Simulation summary

Formula; Space group; Case; Functional; Remark; Result
orthorhombic TiNbO4(100) surface; Cmmm; 13.2 Å thick layer; PBEsol; -; average DOS within approximately ±0.2 eV of the Fermi level 0.485 states/eV per atom
orthorhombic NiCu2; Immm; -; LDA; doubtful; average DOS within approximately ±0.2 eV of the Fermi level 0.539 states/eV per atom
ZrN; -; slab cut parallel to the (10-10) plane, thickness: approx. 11 Å; LDA; -; average DOS within approximately ±0.2 eV of the Fermi level 0.374 states/eV per atom
rhombohedral Ge2SiC; R3m; -; rSCAN; -; average DOS within approximately ±0.2 eV of the Fermi level 0.118 states/eV per atom
NiSi; -; slab cut parallel to the (001) plane, around 14 angstroms thick, outermost nickel swapped out for palladium; r2SCAN; -; average DOS within approximately ±0.2 eV of the Fermi level 0.307 states/eV per atom
AgAl; P-6m2; (11-20) surface, 10.4 Å film; PBE+D3(BJ); doubtful; average DOS within approximately ±0.2 eV of the Fermi level 0.294 states/eV per atom
tetragonal NaAlGe; P4/nmm; -; r2SCAN; -; average DOS within approximately ±0.2 eV of the Fermi level 0.092 states/eV per atom
tetragonal MoAs(110) surface; I41md; 4.7 Å thick layer; PBEsol; -; average DOS within approximately ±0.2 eV of the Fermi level 0.789 states/eV per atom
trigonal FeCoNi(11-20) surface; P3m1; 3.7 Å thick layer; r2SCAN; -; "average DOS within approximately ±0.2 eV of the Fermi level 0.821 states/eV per atom; spin polarisation near the Fermi level -62.12 %; maximum local spin moment 3.104 μB"
rhombohedral GeSb2Se2Te2(10-11) surface; R-3m; 7.1 Å thick layer; r2SCAN+rVV10; -; average DOS within approximately ±0.2 eV of the Fermi level 0.367 states/eV per atom
monoclinic Ag2Ni3Sn2(001) surface; C2/m; 5.1 Å thick layer; r2SCAN; -; average DOS within approximately ±0.2 eV of the Fermi level 0.863 states/eV per atom
trigonal Nb2CN(11-20) surface; P3m1; 9.8 Å thick layer; PBEsol; -; average DOS within approximately ±0.2 eV of the Fermi level 0.563 states/eV per atom